{"compound": "amorphous HfO₂ with 6.7 OH groups/nm²", "system": "surface Hf atom (bonded to 6 O, and to O of the adsorbate; 3.1 Å below the adsorbate-free surface's top heavy atom) beside intact adsorbed MoO2Cl2, adsorbed at a surface density of 0.84 × 10¹⁴ per cm²", "method": "PBEsol ΔSCF on r2SCAN+rVV10 geometries", "remark": "its lab check passed, but had no case like this; one small patch, and a learned potential made the glass; less sure for a transition metal in a compound", "Hf 4f7/2 BE shift from the substrate signal [eV]": 0.52}
{"compound": "α-cristobalite SiO2(101) with 4.9 single silanols per nm²", "system": "Hf atom (in C7H13HfN2; bonded to 2 N and 5 C, and to O of the surface) of the adsorbed product of the step O-Hf(C5H5)(NMe2)2* + NH3 → O-Hf(C5H5)(NH2)(NMe2)* + HNMe2 (earlier: HfCp(NMe2)3 binds at O-H and loses NMe2 as HNMe2), coverage 0.61 per nm²", "method": "HSE06 ΔSCF on r2SCAN+rVV10 geometries", "remark": "not checked against measurements; the product may have lower forms; less sure for a transition metal in a compound", "core-level shift (CLS) of Hf 4f7/2 referenced to Hf with 3 N and 5 C bonded neighbors in the isolated HfCp(NMe2)3 molecule [eV]": 1.27}